When GaN(0001) after 5.7 HF per nm² adsorb on a surface having three Ga–OH and one Ga–H2O per four top-layer Ga atoms (periodic surface cell, 1.05 nm² in area) is calculated with r²SCAN+rVV10 (remark: a rebuilt layer, which a real surface needn't reach; from a provisional projection; the polar slab has an unscreened field; the starting surface has a lower form), the average F–Ga ICOBI of added F atoms coordinated to 1 Ga is 0.55.